- Sn2Ge5 (P-1): r2SCAN lattice constant a 4.188 Å, lattice constant b 5.943 Å, lattice constant c 15.13 Å
- monoclinic FeRb$_3$O$_3$ (C2/m, No. 12), $\mathrm{Co_{Fe}}$, sublattice concentration 1/6: HSE06 lattice constant a 7.433 Å, lattice constant b 11.59 Å, lattice constant c 6.815 Å, mean distance from the doped site to its 4 nearest neighbours 1.894 Å, change in volume per atom -0.196 %
- orthorhombic lanthanum vanadium trioxide, $\mathrm{As_{O}}$ (5-fold site), sublattice concentration 1/24: PBEsol (remark: not the ground state) lattice constant a 5.597 Å, lattice constant b 7.747 Å, lattice constant c 5.598 Å, mean distance from the doped site to its 2 nearest neighbours 2.300 Å, change in volume per atom 3.523 %
- Cr3PtN (Pm-3m), Sn substituting for Pt, 14.3% Sn: PBEsol (remark: doubtful) lattice constant a 3.808 Å, mean distance from the doped site to its 12 nearest neighbours 2.800 Å, change in volume per atom 1.559 %
- GaAl4As3Sb2 (I-4m2), Sn substituting for Al (site 1 of 2), 1 in 20: r2SCAN lattice constant a 4.175 Å, lattice constant c 29.48 Å, mean distance from the doped site to its 4 nearest neighbours 2.742 Å, change in volume per atom 1.202 %
- orthorhombic PdNa$_2$Se$_2$ (Cmc2$_1$, No. 36), $\mathrm{Cl_{Se}}$ (site 2 of 2), 12.5% Cl doping: r2SCAN lattice constant a 3.722 Å, lattice constant b 10.60 Å, mean distance from the doped site to its 2 nearest neighbours 2.658 Å, change in volume per atom -0.403 %
- tetragonal MoTa$_3$ (I4/mmm, No. 139): r2SCAN lattice constant a 4.616 Å, lattice constant c 13.01 Å, density 15.31 g/cm³, mean distance to the nearest neighbour 2.804 Å, shortest distance between two atoms 2.801 Å
- hP12-tungsten diboride (P6$_3$/mmc, No. 194), $\mathrm{F_{B}}$ (site 3 of 3), sublattice concentration 1/32: r2SCAN lattice constant a 3.027 Å, lattice constant c 13.99 Å, mean distance from the doped site to its 3 nearest neighbours 2.102 Å, change in volume per atom 1.279 %
- Tl2MnBr6 (Fm-3m): PBEsol lattice constant a 10.03 Å, density 6.207 g/cm³, mean distance to the nearest neighbour 2.666 Å, mean distance from Br to its nearest neighbour 2.414 Å
- monoclinic Ga$_5$In$_3$P$_8$ (Cm, No. 8): r2SCAN lattice constant a 6.881 Å, lattice constant b 3.972 Å, lattice constant c 26.18 Å
- HfZr2NbN4 (P4/mmm): r2SCAN lattice constant a 3.201 Å, lattice constant c 9.077 Å, density 9.102 g/cm³, mean distance to the nearest neighbour 2.227 Å, shortest distance between two atoms 2.190 Å
- zinc-blende ZnSe (F-43m), Sc substituting for Zn, 1 in 16: r2SCAN lattice constant a 5.702 Å, mean distance from the doped site to its 4 nearest neighbours 2.616 Å, change in volume per atom 1.961 %
- tetragonal In$_2$Ti$_5$Sb (I4/mmm, No. 139): r2SCAN lattice constant a 4.171 Å, lattice constant c 16.83 Å
- Sr3Ag3Zn7Ga (P1), far pair: r2SCAN lattice constant a 8.586 Å, lattice constant b 8.535 Å, lattice constant c 9.003 Å, shortest distance between the two Ga atoms 4.363 Å
- Pb7SnS8 (I4/mmm), Sb substituting for Pb (site 1 of 2), 1 in 14: r2SCAN lattice constant a 8.453 Å, lattice constant c 11.98 Å, mean distance from the doped site to its 6 nearest neighbours 2.932 Å, change in volume per atom 1.228 %
- tetragonal AlIn$_2$As$_2$Sb (I$\bar{4}$m2, No. 119), $\mathrm{Se_{As}}$, sublattice concentration 1/10: r2SCAN lattice constant a 4.339 Å, lattice constant c 18.39 Å, mean distance from the doped site to its 4 nearest neighbours 2.700 Å, change in volume per atom 1.482 %